DFT results

## Ga2AlPO7 (space group Cm)
PBEsol results
lowest ω_opt(Γ) (< 0 if imaginary): 67.82 cm-1
ε_∞ (isotropic average): 3.294
isotropically averaged refractive index n(λ → ∞): 1.815

## B3N2P (space group I-4m2), uniaxially strained by +4.5% along [100]
GFN1-xTB (tight binding) results
remark: without LO-TO splitting
highest Γ-point phonon frequency: 962 cm-1